Simulation summary

| Crystal | Case | Method | Sn-O distance (bond to the leaving group) [Å] |
|---|---|---|---|
| second intermediate in the aqueous cleavage of the Sn-O bond of SnF3-OSi(OH)3 (a cluster model of a silicate of Sn) by HF2⁻ | 3 further explicit waters, etchant at 1 mol/L, a path on which the metal first binds the new group; at this point: with the bond whole and a new group other than water on the metal | B3LYP-D4/C-PCM | 2.035 |
| reaction intermediate for cleavage of the Sn–O bond in Sn(OH)3-OSn(OH)3 (SnO2 cluster model) by H3PO4 in aqueous solution | 6 further explicit waters, etchant at 1 mol/L, a path on which the metal first binds the new group; at this point: with the bond whole and a new group other than water on the metal | B3LYP-D4/C-PCM | 2.081 |